Calculated properties

## bare (110) face of tantalum, MoCl5 adsorbed on a full inhibitor layer of aniline (bound by aniline → C6H6N* + ½ H2; 2.4 per nm²), lateral cell area: 1.23 nm²
optB88-vdW//r²SCAN+rVV10 results
remark: not checked against measurements; the adsorbed precursor is ionized, so this holds only at about one per cell
molecular adsorption energy (negative if bound): -2.27 eV